Computed values

r2SCAN meta-GGA gives the (100) surface plane of Cd3S2Se in Imm2, no. 44 (10.4 Å film) a VBM depth below vacuum of 6.12 eV.

DFT (PBE) gives the (010) surface of LiBC5 in Amm2 (11.5 Å film) a VBM depth below vacuum of 5.22 eV.

PBE+D3(BJ) gives a (0001) thin film of CO2 (about 8 Å thick, with S for the outermost O) a VBM depth below vacuum of 5.80 eV.

DFT (PBEsol) predicts that the (11-20) surface plane of CdSSeZn in R3m, no. 160 (12.0 Å film) has a VBM depth below vacuum of 5.67 eV.

DFT (PBE) gives the (110) surface plane of C in Fd-3m, no. 227 (15.1 Å film, hydrogen-capped) a VBM depth below vacuum of 2.99 eV.

HSE06@PBE predicts that the (001) surface of galena (PbS) in Fm-3m (14.7 Å film) has a VBM depth below vacuum of 4.46 eV. In experiments on PbS (Fm-3m), the ionisation energy is 5 eV (photoemission threshold).

PBE+D3 predicts that the (010) surface plane of orthorhombic GeMgN2 in Pna21, no. 33 (6.6 Å film) has a VBM depth below vacuum of 5.24 eV.

r2SCAN meta-GGA gives a free-standing 2D crystal of As2Bi2Sb2Se2Te7 (remark: doubtful) a VBM depth below vacuum of 5.18 eV.